Calculated properties

## 211 MAX phase Ta₂AlC
HSE06 results
remark: not checked against measurements
SF, summed over both spins: 22.0 Å⁻²
mean Fermi velocity vF: 7.99 ×10⁵ m/s
N(EF): 0.274 states/(eV atom)

## t-phase ZrO₂ (P42/nmc) with 6.25% Sc (cation-site basis) and 1.56% compensating O vacancies (O-site basis), epitaxially strained to the (111) plane of the polar phase at +1% biaxial strain, in its own lowest-energy orientation, single Zr₃₀Sc₂O₆₃ SQS
PBEsol results
remark: the same calculation in r2SCAN+rVV10 missed its lab check
mean strain-clamped static permittivity, electronic plus ionic: 51.4
static ε^S33 in the film frame, fourfold axis at ~55° to the film normal: 37.0
lowest principal clamped static permittivity ε^S: 20.6
intermediate principal static κ at fixed strain: 48.5
largest principal low-frequency dielectric constant, clamped (fixed strain): 85.1

## tetragonal MgF₂, S substitutional on F
r²SCAN with HSE06 band edges results
remark: an unsure finite-size correction; the host's gap may be too narrow; this method missed its lab check
transition level ε(+3/+2) measured from the VBM: 2.41 eV
transition level ε(+3/+2) measured down from the CBM: 7.06 eV

## 4H-SiC [P63mc], La on C's site, on the 2b site with 4 Si neighbours at a mean 1.88 Å
r²SCAN with HSE06 band edges results
remark: this method missed its lab check
q_min (lowest stable charge state): -1 e